DFT results

ZnGeF6 (space group No. 163)
functional: r²SCAN shifted to the HSE06 gap
long-wavelength index of refraction: 1.47
high-frequency relative permittivity: 2.16
refractive index at 589 nm: 1.48
birefringence in the long-wavelength limit: 0.004
optical birefringence at 589 nm: 0.005
Abbe value: 97

Ca4InBi (space group P4/mmm)
functional: r2SCAN
reflectivity (450 nm): 35 %
reflectivity (550 nm): 39 %
reflectivity (633 nm): 36 %
reflectivity (650 nm): 36 %

Ti13Zr3 (space group No. 38)
functional: r2SCAN
C11: 171 GPa
C12: 75.5 GPa
C13: 81.7 GPa
C22: 183 GPa
C23: 74.5 GPa
C33: 173 GPa

NiMg3La (space group No. 11)
functional: r2SCAN
reflectivity (450 nm): 62 %
reflectivity (550 nm): 63 %
reflectivity (633 nm): 65 %
reflectivity (650 nm): 65 %

MnTi6Se2 (space group No. 189)
functional: r2SCAN
interband part of Im ε(ω) at a photon energy of 0.5 eV: 61
interband part of Im ε(ω) at a photon energy of 0.75 eV: 60
interband part of Im ε(ω) at a photon energy of 1 eV: 38
interband part of Im ε(ω) at a photon energy of 1.25 eV: 41
interband part of Im ε(ω) at a photon energy of 1.5 eV: 33
interband part of Im ε(ω) at a photon energy of 2 eV: 25

Ti11Se4 (space group No. 12)
functional: r2SCAN
closest Ti–Se contact distance: 2.51 Å
minimum Ti–Ti interatomic distance: 2.69 Å

CsTlPu2Cl8 (space group P2/m)
functional: r²SCAN+rVV10 shifted to the HSE06 gap
direct absorption onset at α = 1 μm⁻¹: 5.37 eV
calculated E_onset − E_g: 1.76 eV
direct absorption onset at α = 10 μm⁻¹: 5.88 eV
α_dir(589 nm): 0.00 per μm
photovoltaic efficiency limit of a 0.5 μm film from direct optical transitions: 0.1 %

Au2Cu5Pd2 (space group No. 12)
functional: r2SCAN
V_zz at the Pd nucleus: -2.46 ×10²¹ V/m²
quadrupole asymmetry parameter for palladium: 0.80
abs(C_Q) for Pd: 39.3 MHz
position of the highest-frequency peak in the palladium NQR spectrum: 10.7 MHz

TlAg2GaTe4 (space group I-4)
functional: r²SCAN+rVV10
calculated direct gap E_g^dir: 0.19 eV
calculated band gap with SOC: 0.00 eV

Mo6CsSe7 (space group No. 148)
functional: r2SCAN
N(E_F): 0.38 per eV per atom

Pu2PaMnO8 (space group No. 2)
functional: r2SCAN
formation energy: -3.29 eV per atom

Al4GaY5 (space group No. 123)
functional: r2SCAN
interband part of Im ε(ω) at a photon energy of 0.5 eV: 8.2
interband part of Im ε(ω) at a photon energy of 0.75 eV: 9.2
interband part of Im ε(ω) at a photon energy of 1 eV: 16
interband part of Im ε(ω) at a photon energy of 1.25 eV: 31
interband part of Im ε(ω) at a photon energy of 1.5 eV: 42
interband part of Im ε(ω) at a photon energy of 2 eV: 31